Calculated properties

rhombohedral InAl₄N₂As₃ (R3m, rhombohedral), on the lattice of InAl4N2P3 by HSEsol → calculated Eg 0.0 eV
SrAg4In (F-43m) by hybrid DFT (HSE06) → calculated Eg 0.0 eV
Zr4AgCu (Cmmm) by hybrid DFT (HSE06) → calculated Eg 0.0 eV
Zr₂InN MAX phase, +0.75% biaxial strain in the (0001) plane by DFT (r2SCAN) → calculated Eg 0.0 eV
tetragonal BeCdGe₂As₄ (I-4, tetragonal) by rev-vdW-DF2 → calculated Eg 0.3 eV
orthorhombic Ge₂N₂O (Cmc2₁, orthorhombic), -2% uniaxial strain along [010] by DFT-PBEsol → calculated Eg 2.7 eV
Nb6Mo (C2/m) by DFT-PBEsol → calculated Eg 0.0 eV
rhombohedral NaAlSnPbO₆ (R3, rhombohedral) by DSH → calculated Eg 3.4 eV